DFT results

- Mn2FePd3Ni3 in R32: r2SCAN (remark: not the ground state) theoretical density 9.278 g/cm^3, mean nearest-neighbor separation 2.457 angstrom, cell parameter a 7.220 angstrom, c lattice constant 7.862 angstrom, mean separation ⟨d⟩ between iron and its 11 closest neighbors 2.605 angstrom, mean separation ⟨d⟩ between manganese and its 11 closest neighbors 2.640 angstrom